Computed values

Within r2SCAN+rVV10, amorphous Ge23As18Se41Te18 (remark: a learned potential made the glass; this method failed its lab check; its conductivities tend to be low) is found to have an Allen-Feldman thermal conductivity at 100 K of 0.125 W/mK, an Allen-Feldman thermal conductivity at 150 K of 0.131 W/mK, an Allen-Feldman thermal conductivity at 200 K of 0.134 W/mK, an Allen-Feldman thermal conductivity at 250 K of 0.136 W/mK, an Allen-Feldman thermal conductivity at 400 K of 0.137 W/mK and an Allen-Feldman thermal conductivity at 500 K of 0.138 W/mK.

Within r2SCAN+rVV10, amorphous Ge32Si29Te39 (remark: a learned potential made the glass) is found to have a mass density of 4.69 g/cc.